Q: What does r2SCAN+rVV10 give for Au2InBi2 [P63/mmc]?
A: The imaginary part of the interband dielectric function at 0.5 eV is 95, the imaginary part of the interband dielectric function at 0.75 eV is 49, the imaginary part of the interband dielectric function at 1 eV is 42, the imaginary part of the interband dielectric function at 1.25 eV is 46, the imaginary part of the interband dielectric function at 1.5 eV is 37 and the imaginary part of the interband dielectric function at 2 eV is 20.